{"formula": "gas-phase protolysis Pt(CH2CHCH2)2 + CH3C(O)OH → Pt(CH2CHCH2)(CH3C(O)O) + CH3CHCH2", "xc": "ωB97M-V//ωB97X-D3(BJ)", "Eckart tunneling factor at the highest transition state (100 °C)": 3.3, "Eckart tunneling factor at the highest transition state (200 °C)": 2, "Eckart tunneling factor at the highest transition state (300 °C)": 1.6, "Eckart tunneling factor at the highest transition state (400 °C)": 1.4}
{"formula": "interstitial O at the Si-terminated NiSi₂(111)/N-terminated TiN(111) coincidence interface", "case": "most stable interstitial site, one solute atom per 0.88 nm², matched at 7:12 surface cells, rotated by 10.9°, TiN strained by -2.8% and -2.8%", "xc": "r2SCAN", "remark": "not checked against measurements; an idealized interface, with no sites tried inside the TiN", "segregation energy from an interstitial site in bulk NiSi2 (negative if bound) [eV]": -1.76}
{"formula": "elementary step CH₃OH* ⟶ CH₂OH* + H* on an Ir(111) surface precovered with hexafluoroacetylacetonate at 1.9 nm⁻²", "case": "1.61 nm² cell, hfac: hexafluoroacetylacetonate", "xc": "RPBE//rev-vdW-DF2", "reverse activation barrier from the separately adsorbed products [eV]": 0.84}
{"formula": "zircon (ZrSiO₄)", "case": "Hᵢ center, C1-symmetric defect with net charge +1", "xc": "HSE06 at r²SCAN's lattice", "bond length H-O (at the defect) [Å]": 0.991, "distance H···O (to the nearest acceptor that the defect's H faces) [Å]": 1.895}
{"formula": "aqueous oxidation of the Ge-Si bond of Ge(OH)-Si at a corner of a ten-atom cage cut from silicon and capped with H, as on a (111) face, with Si elsewhere (a cluster model of SiGe) by H2O2", "case": "3 additional explicit water molecules, 1 M etchant, stepwise oxidation", "xc": "ωB97M-V/C-PCM//B3LYP-D4", "remark": "this method missed its lab check", "Gibbs energy of the reactant complex relative to the separated reactants (25 °C) [kJ/mol]": 20.8, "Gibbs energy of the first transition state relative to the separated reactants (Si-O forms and 3 H transfers, 25 °C) [kJ/mol]": 81.8, "Gibbs energy of the first intermediate relative to the separated reactants (with the bond whole, 25 °C) [kJ/mol]": 69.0, "Gibbs energy of the second transition state relative to the separated reactants (Ge-Si breaks, 25 °C) [kJ/mol]": 79.4, "Gibbs energy of the second intermediate relative to the separated reactants (with the bond broken and nothing in its place, 25 °C) [kJ/mol]": 55.2, "Gibbs energy of the third transition state relative to the separated reactants (Ge-O forms, O-O breaks and 2 H transfers, 25 °C) [kJ/mol]": 85.4}
{"formula": "reaction ZrF* + H* → Zr* + HF* on Si-terminated ZrSi2(021) (axes c < a < b)", "xc": "rev-vdW-DF2", "remark": "this method missed its lab check; the saddle is only one stage's, and another may be higher; DFT didn't follow the whole path", "activation barrier from the separately adsorbed reactants [eV]": 2.60}
{"formula": "a-In–Ga–Zn–O with cation ratio In:Ga:Zn = 4:2:3", "case": "In atom (bonded to 5 O; 3.46 Å from the defect) at an O vacancy (charge 0; the missing O was bonded to 2 In and 1 Zn; nearest metals In at 1.8 Å, Zn at 2.0 Å, In at 2.1 Å, In at 3.5 Å and Ga at 3.5 Å)", "xc": "r2SCAN", "remark": "such values missed their lab check, which had only other elements; a learned potential made the glass", "quadrupole coupling C_Q of ¹¹⁵In [MHz]": 262, "field-gradient asymmetry η": 0.71}
{"formula": "HBr adsorbed on amorphous Si3N4 with 4.3 F and 4.3 NH per nm²", "case": "coverage 0.86 per nm², reacted: split into Br (unbound) and H (on N), 1 Br-H bond opened", "xc": "HSE06-D3//r²SCAN+rVV10", "remark": "not checked against measurements; one small patch, and a learned potential made the glass; the surface is metastable, as it has a lower form; other products may be lower", "reactive adsorption energy from the gas (negative if exothermic) [eV]": -0.68}
{"formula": "polar orthorhombic HfO₂", "sg": "Pca2₁, orthorhombic", "case": "La_Hf-V_O complex, charge 0, spin 1/2, on the O site with 3 Hf at a mean 2.10 Å, about C1 symmetry, nucleus: La with 7 O at 2.30 to 2.82 Å, part of the defect, 3.68 Å from the atom with the most spin", "xc": "HSE06", "remark": "hardly checked against measurements for such a metal; the electron may be partly the host's own; the isotropic part lacks core polarization", "principal ¹³⁹La hyperfine value (smallest in size) [MHz]": 357, "principal ¹³⁹La hyperfine value (middle in size) [MHz]": 360, "principal ¹³⁹La hyperfine value (largest in size) [MHz]": 494}
{"formula": "gas-phase dissociative electron attachment e⁻ + LaEt2(NH2) → LaEt2 + NH2⁻", "xc": "CCSD(T)//ωB97X-D3(BJ)", "remark": "not checked against measurements", "thermochemical threshold energy at 0 K [eV]": 3.34}
{"formula": "a-InGaZnO₄ model prepared by cooling at 270 K/ps", "case": "O atom (bonded to 1 In, 1 Ga and 2 Zn; 3.18 Å from the defect) at an O vacancy with one H 4.6 Å away (charge +1; as H on metal; the missing O was bonded to 1 In and 3 Zn; the metals nearest to the vacant site are Zn at 1.9 Å, Zn at 2.3 Å, In at 2.6 Å, Zn at 2.9 Å and Ga at 3.2 Å)", "xc": "LAK on r²SCAN geometries", "remark": "such values missed their lab check; a learned potential made the glass; includes a lasting rearrangement of the glass", "quadrupole coupling C_Q of ¹⁷O [MHz]": 2.49}
{"formula": "the transition state for diffusion of N into the Co/Si-terminated CoSi(100) surface", "case": "the most weakly bound atom of an adsorbed layer of 10.3 N atoms/nm² (8 per cell), with the others left on the surface, between its most stable site on the surface and that up to 2.15 Å deep", "xc": "rev-vdW-DF2", "remark": "a whole plane shifted sideways, so it may depend on the slab's size; the saddle leads to a state with a displaced host atom", "largest displacement of a host atom (in the cell, from all its N atoms together) [Å]": 1.71, "strain energy of the host lattice (in the cell, from all its N atoms together) [eV]": 7.86}
{"formula": "a 6-atom Ag cluster on bare RuO2(110)", "case": "lowest form found, unreacted with the surface", "xc": "PBEsol", "remark": "the same calculation in r2SCAN+rVV10 missed its lab check; the slab's magnetism may be an artefact", "binding energy per atom against isolated adatoms (positive if bound) [eV]": 0.79, "energy to detach one atom as an isolated adatom [eV]": 0.70, "energy per atom relative to the bulk metal [eV]": 0.66, "binding energy per atom against free atoms (positive if bound) [eV]": 2.43, "energy to split into adsorbed clusters of 4 and 2 atoms [eV]": 0.63, "energy to split into adsorbed clusters of 3 and 3 atoms [eV]": 0.82}
{"formula": "NiSi", "sg": "Pnma, orthorhombic", "case": "dissolved Sc, Δμ_i ≤ 0 and vacancy E_f ≥ 0 as the only bounds on the rich limits, no limits from other compounds", "xc": "PBEsol on r²SCAN geometries", "remark": "the same calculation in r2SCAN missed its lab check; this route is in doubt", "equilibrium activation energy of diffusion by Ni vacancies, from its most stable site (Ni-rich) [eV]": 6.52, "equilibrium activation energy of diffusion by Ni vacancies, from its most stable site (Si-rich) [eV]": 2.98}
{"formula": "(2×2)-O/Ru(0001), 0.25 ML in hcp hollow sites", "case": "band of the O-C stretch of CH3 bonded to O (one mode per cell) at the reacting site after the step MeOH → OMe* + H* (MeOH dissociates at a bond to H), computational cell 1.0 nm² in area", "xc": "rev-vdW-DF2", "remark": "not checked against measurements; the product may have lower forms", "infrared intensity (per cell, field normal to the surface) [km/mol]": 53}
{"formula": "a-SiOCN (11 at.% H, Si₄₀O₄₀N₁₈C₁₀H₁₄ supercell)", "case": "reaction Si-C + CH3OH → Si-OCH3 + H-C of one molecule with one Si-C bond, for a single site chosen for its low-energy transition state, bond length 1.91 Å, the Si under attack bound to 1 O and 3 C and the departing C to 4 Si, Si–C–Si angles to the bond 106°, 107° and 122°", "xc": "r²SCAN+rVV10", "remark": "this method missed its lab check on reaction energies; the glass is a bond-switching model", "reaction energy (from the free gas and the empty glass, negative if favourable) [eV]": 0.12}